Calculated properties

formula  symmetry  case  method  result
orthorhombic Fe2Ni3Pd3  Pmmm, no. 47  -3% biaxial strain in the (001) plane, other dimensions held  MACE-MPA-0 (machine-learned potential)  energy relative to the unstrained cell 30.89 meV/atom; mean in-plane stress, positive in tension -13.91 GPa
tetragonal MgO6Sn5  P4mm, no. 99  +1% biaxial strain in the (001) plane  MACE-MPA-0+D3(BJ) (machine-learned potential)  volume 18 Å³/atom
trigonal C4Hf2MoSi  P3m1, no. 156  -  PBEsol  volume 14 Å³/atom
monoclinic AuCu3Sn4  C2/m, no. 12  -  PET-MAD-S 1.6 (machine-learned potential)  formation energy 0.0 eV/atom